DFT results

HSE06 run on TlCa(NO2)3 [Cm] finished: ΔH_f = -0.7 eV atom⁻¹
HSE06 run on ThSn2Se4 [I-42d] finished: theoretical direct band gap = 1.57 eV
r2SCAN run on Cs4Sc3F13 [P4/mmm] finished: ΔH_f = -3.8 eV atom⁻¹
r2SCAN run on SrIr3B2 [#191] finished: magnetization M = 0.0 μ_B/atom
HSEsol run on YCuSe2 [#14] finished: theoretical direct band gap = 1.80 eV, volumetric mass density = 6.29 g/cm3, E_hull (compound itself excluded from the hull) = -6 meV/atom [lab value: YCuSe2 (trigonal, P-3): density = 5.57 g/cm³ (X-ray)]
r²SCAN+rVV10 run on Y2Bi2Te3 [#166] finished: average volume per atom = 35 Å3/atom
HSE06 run on LiSrAs [#62] finished: theoretical direct band gap = 1.72 eV
PBE run on Ti3OS [#63] finished: average volume per atom = 13 Å3/atom
r²SCAN+U run on NiMnF6 [#163] finished: maximum local magnetic moment = 2.56 Bohr magnetons, net magnetization = 0.66 T, energy advantage of parallel spin alignment over the best alternative arrangement = 6 meV per magnetic atom [lab value: NiMnF6 (phase not stated): saturation moment per atom = 0.569 μB (4.2 K)]
PBE run on Pb3(PO4)2 [#12] finished: volumetric mass density = 6.76 g/cm3, E_hull (compound itself excluded from the hull) = 28 meV/atom, E_coh = 5.00 eV atom⁻¹ [lab value: Pb3(PO4)2 (low-temperature monoclinic, C2/c): density = 7.43 g/cm³ (single crystal, X-ray density)]
r²SCAN+U run on CsLiMnO3 [#51] finished: maximum local magnetic moment = 2.60 Bohr magnetons, net magnetization = 0.00 T, energy advantage of parallel spin alignment over the best alternative arrangement = -79 meV per magnetic atom
r²SCAN+U run on CaMnO2 [R-3m] finished: volumetric mass density = 4.30 g/cm3, E_hull (compound itself excluded from the hull) = 22 meV/atom